First-principles data

Crystal & Case & Theory & Remark & Result \\
\hline
amorphous Si3N4 with 4.3 NH2 and 4.3 NH per nm² & reaction RuO4 → RuO4* (in which the surface's Si-N bond parts) at a full inhibitor layer of butylamine (bound by BuNH2 → C4H11N*; 1.7 per nm²), less one molecule per cell,, 1.16 nm² cell & optB88-vdW//r2SCAN+rVV10 & not checked against measurements; its edge-sharing tetrahedra may be unusually reactive; one patch of a glass that a learned potential made; other bonds change too; the slab has a lower form & ΔE$_{rxn}$ (separated reactants → adsorbed products) -0.44 eV \\
reaction Ru(Me-amd)2(CO)2* + H* → Ru(Me-amd)(CO)2* + HMe-amd* on Ru(10-15) & HMe-amd: N,N'-dimethylacetamidine, Me-amd: N,N'-dimethylacetamidinate & optB88-vdW//rev-vdW-DF2 & this method puts whole depositions too far uphill & energy of reaction with all species adsorbed separately -1.11 eV \\
hydroxylated m-ZrO$_{2}$($\bar{1}$11) slab carrying 4.5 bridging OH per nm² & reaction Ru(dmbd)(CO)3 → RuC9H10O3* (in which its C bonds to the surface's O; Ru(dmbd)(CO)3 = tricarbonyl(2,3-dimethylbutadiene)ruthenium), surface cell area 1.33 nm² & optB88-vdW//r2SCAN+rVV10 & not checked against measurements & ΔE$_{rxn}$ (separated reactants → adsorbed products, surface annealed) -0.61 eV \\
organosilicate glass (SiCOH) with one methyl group to each Si (modelled as Si22C22O33H66) & reaction Si-O + HCl → Si-Cl + H-O of one molecule with one Si-O bond, at one 1.63 Å bond picked as typical, with the attacked Si bonded to 3 O and 1 C, and the leaving O to 2 Si at an angle of 133° to the bond & r2SCAN+rVV10 & this method missed its lab check on reaction energies; the glass is a bond-switching model & net reaction energy E$_{rxn}$ (reference: molecule in vacuum and empty glass matrix, negative values favorable) 0.31 eV \\
Au(111) with 0.9 Cl/nm² on the terrace & etch step *AuCl + *Cl → AuCl2(g) (the Au is an adatom, and takes Cl from the terrace), 1.16 nm² supercell & rev-vdW-DF2//r2SCAN+rVV10 & not checked against measurements & ΔE$_{rxn}$ before desorption of the products -0.52 eV \\
adsorbed SiH$_{4}$ + adsorbed Br → adsorbed SiH$_{3}$ + adsorbed HBr on Si-terminated tetragonal MoSi$_{2}$(112) & - & rev-vdW-DF2 & not checked against measurements & energy of reaction with all species adsorbed separately 0.71 eV \\
the reaction CHNH2* → NH2* + CH* on Al-terminated Al3Ta(110) & - & r2SCAN+rVV10//rev-vdW-DF2 & not checked against measurements & energy of reaction with all species adsorbed separately -1.11 eV \\
HI* dissociation into H* + I* over Si-terminated IrSi(011) (axis order b < a < c) & - & RPBE//rev-vdW-DF2 & not checked against measurements & energy of reaction with all species adsorbed separately -1.46 eV \\
splitting of chemisorbed CH$_{3}$CHCH into adsorbed CH$_{3}$CCH and a hydrogen adatom on Si-terminated NiSi$_{2}$(111) & - & rev-vdW-DF2 & not checked against measurements & energy of reaction with all species adsorbed separately 0.41 eV \\
Cu(100), with half a layer of Cl in fourfold hollows (c(2×2)) & reaction Cl* + BuSH → SBu* + HCl (BuSH = butanethiol), surface cell area 1.01 nm² & r2SCAN+rVV10 & not checked against measurements & ΔE$_{rxn}$ (separated reactants → adsorbed products) 0.03 eV; reaction energy from the separated reactants to the separated products 0.33 eV; ΔE, separated reactants → separated products, annealed surface 0.20 eV; energy of desorption of the volatile product 0.29 eV \\
reaction of adsorbed NH$_{3}$ with adsorbed Cl to form adsorbed NH$_{2}$ and HCl on silicon-terminated RhSi(011) (MnP-type structure with b < a < c) & - & r2SCAN+rVV10//rev-vdW-DF2 & not checked against measurements & energy of reaction with all species adsorbed separately 1.41 eV \\
amorphous Al$_{2}$O$_{3}$ surface bearing 7.2 OH groups per nm² & reaction [C2H5O]* + Mo(cht)(CO)3 → [C2H5O]Mo(cht)(CO)2* + CO (Mo(cht)(CO)3 = tricarbonyl(cycloheptatriene)molybdenum) at a full inhibitor layer of ethanol (bound by EtOH + OH* → C2H5O* + H2O; 5.4 per nm²), less one molecule per cell,, surface cell area 1.11 nm² & ωB97M-V//r2SCAN+rVV10 & not checked against measurements; one patch of a glass that a learned potential made; the slab has a lower form & ΔE$_{rxn}$ (separated reactants → adsorbed products) -0.12 eV; reaction energy from the separated reactants to the separated products -0.10 eV \\
CH$_{3}$CH(CH$_{3}$)O* → CH$_{3}$CHCH$_{3}$* + O* on the Si-terminated C54-TiSi$_{2}$(111) surface & - & RPBE//rev-vdW-DF2 & not checked against measurements & energy of reaction with all species adsorbed separately -0.61 eV \\
CH$_{2}$NH(ad) → CH$_{2}$N(ad) + H(ad) on β-Mo$_{2}$N(001) (Mo/N-terminated) & - & rev-vdW-DF2 & not checked against measurements & energy of reaction with all species adsorbed separately -0.02 eV \\
amorphous HfO2 with 6.7 OH per nm² & reaction PH3 → PH2* + H*, 1.19 nm² cell & rev-vdW-DF2//r2SCAN+rVV10 & not checked against measurements; one patch of a glass that a learned potential made; other bonds change too & ΔE$_{rxn}$ (separated reactants → adsorbed products) 1.25 eV \\
FSG (SiOF) with 7 at.% F (modeled as Si$_{36}$F$_{8}$O$_{68}$) & reaction Si-O + HCl → Si-Cl + H-O of one molecule with one Si-O bond, one representative site, d(Si–O) = 1.6 Å, ∠Si–O–Si = 136°, attacked Si bound to 3 O + 1 F, leaving O to 2 Si & rev-vdW-DF2 on r2SCAN+rVV10 geometries & the same calculation in r2SCAN+rVV10 missed its lab check on reaction energies; the glass is a bond-switching model & net reaction energy E$_{rxn}$ (reference: molecule in vacuum and empty glass matrix, negative values favorable) 0.67 eV \\
Si-rich a-SiN:H with 13 at.% H (Si$_{52}$N$_{56}$H$_{16}$ model) & reaction Si-N + H2O → Si-OH + H-N of one molecule with one Si-N bond, representative scissile bond of 1.71 Å, attacked Si center 4-fold coordinated by N, departing N 3-fold by Si, angled 105° and 117° from that bond & r2SCAN on r2SCAN+rVV10 geometries & the same calculation in r2SCAN+rVV10 missed its lab check on reaction energies; the glass is a bond-switching model; other bonds change too; the attacked bond doesn't fully break & net reaction energy E$_{rxn}$ (reference: molecule in vacuum and empty glass matrix, negative values favorable) 0.46 eV \\
surface reaction Ta(CH$_{3}$)Cl$_{2}$_ads → TaCl$_{2}$_ads + CH$_{3}$_ads on TaSi$_{2}$(10$\bar{1}$2), Si termination & - & rev-vdW-DF2 & this method puts whole depositions too far uphill; the surface itself rearranges & energy of reaction with all species adsorbed separately -0.35 eV \\
clean (110) surface of tungsten & reaction MoF6 → MoF5* + F* at a full inhibitor layer of trimethoxy(propyl)silane (bound by Si(nPr)(OMe)3 → SiC5H13O2* + CH2O* + ½ H2; 2.0 per nm²), surface cell area 1.48 nm² & optB88-vdW//r2SCAN+rVV10 & not checked against measurements; the inhibitors move aside, over an unknown barrier & ΔE$_{rxn}$ (separated reactants → adsorbed products) -2.65 eV \\
the reaction OCHCHCO* → OCCHCO* + H* on Co(0001) & - & r2SCAN+rVV10//rev-vdW-DF2 & not checked against measurements & energy of reaction with all species adsorbed separately -0.02 eV \\
a-SiC:H (42 at.% H, Si$_{40}$C$_{44}$H$_{60}$) & reaction Si-C + H2 → Si-H + H-C of one molecule with one Si-C bond, at one 2.1 Å bond picked for a low product, with the attacked Si bonded to 4 C, and the leaving C to 4 Si at angles of 98°, 109° and 128° to the bond & r2SCAN on r2SCAN+rVV10 geometries & the same calculation in r2SCAN+rVV10 missed its lab check on reaction energies; the glass is a bond-switching model & net reaction energy E$_{rxn}$ (reference: molecule in vacuum and empty glass matrix, negative values favorable) -0.78 eV \\
the reaction CH2C(CH)O* + O* → CH2C(C)O* + OH* on Pt(111) & - & rev-vdW-DF2 & not checked against measurements & energy of reaction with all species adsorbed separately -0.02 eV \\
reaction SiO* → O* + Si* on Ru/Si-terminated CsCl-type RuSi(110) & - & optB88-vdW//rev-vdW-DF2 & not checked against measurements; a pose that displaces a surface atom is lower & energy of reaction with all species adsorbed separately 0.37 eV \\
pristine (110) surface of NiAl & reaction Hf(NMe2)4 → C8H23HfN4* + H* (by C-H scission; Hf(NMe2)4 = tetrakis(dimethylamido)hafnium), surface cell area 0.92 nm² & r2SCAN+rVV10 & not checked against measurements & ΔE$_{rxn}$ (separated reactants → adsorbed products, surface annealed) -2.27 eV \\